[r2SCAN+U+rVV10] IrNiCl5 in C2/m, monoclinic: average volume per atom = 21.5 Å³/atom
[r2SCAN+rVV10] HgZn2O3 in Pmn21: average volume per atom = 12.7 Å³/atom
[DFT-r2SCAN] Pt4Ge in I4/mmm: average volume per atom = 16.1 Å³/atom
[DFT-r2SCAN] Hf3GaN5 in C2/m, monoclinic: average volume per atom = 12.6 Å³/atom
[r2SCAN+rVV10] BiNi2Mg in P3, trigonal, no spin: average volume per atom = 17.2 Å³/atom
[DFT-r2SCAN] Al2ScN3 in P63/mmc, hexagonal: average volume per atom = 9.4 Å³/atom
[DFT-r2SCAN] FeLaSiH in P4/mmm, tetragonal: average volume per atom = 16.6 Å³/atom
[DFT-r2SCAN] SnAlCuGeAs4 in I-4, tetragonal, no spin: average volume per atom = 23.4 Å³/atom
[DFT-r2SCAN] SrN2 (strontium pernitride) in C2/c, monoclinic: average volume per atom = 15.4 Å³/atom
[DFT-r2SCAN] Fe4KO8 in I4/m, tetragonal: average volume per atom = 10.8 Å³/atom
[r2SCAN+U] RbCuCoO2 in P21: average volume per atom = 19.1 Å³/atom
[r2SCAN+U] TcTiMn2O6 in Pc, monoclinic: average volume per atom = 10.9 Å³/atom
[DFT-r2SCAN] K5HfO3N in Pbca: average volume per atom = 21.3 Å³/atom
[DFT-r2SCAN] NbRuGaO6 in Pnc2, orthorhombic: average volume per atom = 10.7 Å³/atom
[r2SCAN+rVV10] Ag2InSbO6 in P-1: average volume per atom = 12.8 Å³/atom
[DFT-HSE06] ReSiO4 in C2/m: average volume per atom = 9.3 Å³/atom